vacuum-separated Hf0.5Zr0.5O2 (001) slab containing 6 cation planes and constructed from the non-centrosymmetric orthorhombic structure (space group Pca2_1), polar axis c, Hf and Zr in alternate planes, 1×2 cell, with 2 × (OH⁻ added on the positive face and H⁺ added on the negative face), doped with 2 La for Hf and 1 O vacancy per 53 Å² cell, dopants in the outermost cation layer at the polarization's positive face by PBEsol on r2SCAN+rVV10 geometries (remark: the same calculation in r2SCAN+rVV10 missed its lab check; includes a lasting rearrangement of the host; includes a rearrangement of a face with the dopants in the middle) → energy of segregation from the slab's innermost layers (negative when energetically favourable) -0.769 eV per La
a free-standing (111) film of 6 cation layers cut from polar orthorhombic (Pca21) HfO2, polar axis c, with 1 × (OH⁻ added on the positive face and H⁺ added on the negative face), doped with 1 La for Hf and 1 interstitial H per 45 Å² cell, dopants in the outermost cation layer at the polarization's positive face by LDA on r2SCAN+rVV10 geometries (remark: the same calculation in r2SCAN+rVV10 missed its lab check; includes a lasting rearrangement of the host) → energy of segregation from the slab's innermost layers (negative when energetically favourable) -2.740 eV per La